Simulation summary

compound & space group & system & method & result \\
\hline
rhombohedral ordered Ga$_{0.5}$Al$_{0.5}$N & R3m & +3% (0001) biaxial strain, out-of-plane dimension fixed & HSE06@PBE & calculated E$_{g}$ (direct) 3.325 eV \\
orthorhombic ZrNiGe$_{2}$ & Pmn2$_{1}$ & (001) biaxial strain, ε = +0.5% & PBE & density of states N(E) averaged over approximately E$_{F}$ ± 0.2 eV 0.434 states/eV per atom; elastic strain energy 0.459 meV atom⁻¹; ⟨σ$_{∥}$⟩ (tension positive) 0.937 GPa \\
monoclinic InPS$_{2}$Te$_{2}$ & C2 & (001) biaxial strain, ε = -3% & r2SCAN+D3(BJ) & calculated band gap 0.5 eV \\
rhombohedral FeScO$_{3}$ & R32 & in the FeGaO$_{3}$ lattice & AM05 & calculated E$_{g}$ (direct) 0.670 eV \\